CoAl2Si2 [C2/m]
functional: r2SCAN
mean imaginary part of the interband dielectric function from 800 to 2500 nm: 26

Ba₃Sn₄Zn₄ [Immm]
functional: r2SCAN
mean imaginary part of the interband dielectric function from 800 to 2500 nm: 17

In₂PdPr [I4mm]
functional: r2SCAN
mean imaginary part of the interband dielectric function from 800 to 2500 nm: 38

SmCo3B2 [P6/mmm]
functional: r2SCAN
mean imaginary part of the interband dielectric function from 800 to 2500 nm: 35

CaIr2Ga2 [I4/mmm]
functional: r2SCAN
mean imaginary part of the interband dielectric function from 800 to 2500 nm: 23

BaGa2Ge2 [P-3m1]
functional: r2SCAN
mean imaginary part of the interband dielectric function from 800 to 2500 nm: 13

AsRuTi [Pnma]
functional: r2SCAN
mean imaginary part of the interband dielectric function from 800 to 2500 nm: 29

CaMnP₂V [I4̄m2]
functional: r2SCAN
mean imaginary part of the interband dielectric function from 800 to 2500 nm: 15

CoIr₂ [P3̄m1]
functional: r2SCAN
mean imaginary part of the interband dielectric function from 800 to 2500 nm: 88

Ge₇Ir₂La₃ [Cmmm]
functional: r2SCAN
mean imaginary part of the interband dielectric function from 800 to 2500 nm: 31

Au₆PdSc [C2/m]
functional: r2SCAN
mean imaginary part of the interband dielectric function from 800 to 2500 nm: 37

SrAuZn2Ge [I4mm]
functional: r2SCAN
mean imaginary part of the interband dielectric function from 800 to 2500 nm: 11

Al₃Zr₂ [Fdd2]
functional: r2SCAN
mean imaginary part of the interband dielectric function from 800 to 2500 nm: 27

Ag₂AuF [P4/mmm]
functional: r2SCAN
mean imaginary part of the interband dielectric function from 800 to 2500 nm: 7.2

NiCu6Au5 [Cmmm]
functional: r2SCAN
mean imaginary part of the interband dielectric function from 800 to 2500 nm: 34

Co₂RhTi₃ [P4/mmm]
functional: r2SCAN
mean imaginary part of the interband dielectric function from 800 to 2500 nm: 29

HfRhIrAl [I-4m2]
functional: r2SCAN
mean imaginary part of the interband dielectric function from 800 to 2500 nm: 14

LuV6Sn6 [P6/mmm]
functional: r2SCAN
mean imaginary part of the interband dielectric function from 800 to 2500 nm: 39

Ag₆MgSr₂ [P3̄m1]
functional: r2SCAN
mean imaginary part of the interband dielectric function from 800 to 2500 nm: 39

AsGe₂Rh₃Sc₃ [P6̄2m]
functional: r2SCAN
mean imaginary part of the interband dielectric function from 800 to 2500 nm: 22

AgFePdPt [P4mm]
functional: r2SCAN
mean imaginary part of the interband dielectric function from 800 to 2500 nm: 30

Cr₂Si₂U [I4/mmm]
functional: r2SCAN
mean imaginary part of the interband dielectric function from 800 to 2500 nm: 24

AlPd₅Pt₆ [Immm]
functional: r2SCAN
mean imaginary part of the interband dielectric function from 800 to 2500 nm: 62

CaGa₉Y₂ [P4/mmm]
functional: r2SCAN
mean imaginary part of the interband dielectric function from 800 to 2500 nm: 41

ScZr₂ [P6/mmm]
functional: r2SCAN
mean imaginary part of the interband dielectric function from 800 to 2500 nm: 32

Sr2Au17 [R-3m]
functional: r2SCAN
mean imaginary part of the interband dielectric function from 800 to 2500 nm: 48

Au₅Cu₄Ga₂ [C2/m]
functional: r2SCAN
mean imaginary part of the interband dielectric function from 800 to 2500 nm: 55

Sr2PdO4 [I4/mmm]
functional: r2SCAN
mean imaginary part of the interband dielectric function from 800 to 2500 nm: 4.6

Pd₃ScSn [Cmcm]
functional: r2SCAN
mean imaginary part of the interband dielectric function from 800 to 2500 nm: 22

PdTiZn₂ [F4̄3m]
functional: r2SCAN
mean imaginary part of the interband dielectric function from 800 to 2500 nm: 35

MgMn₄P₂ [Cmmm]
functional: r2SCAN
mean imaginary part of the interband dielectric function from 800 to 2500 nm: 27

Al₅Ti₄Zn [P4/m]
functional: r2SCAN
mean imaginary part of the interband dielectric function from 800 to 2500 nm: 38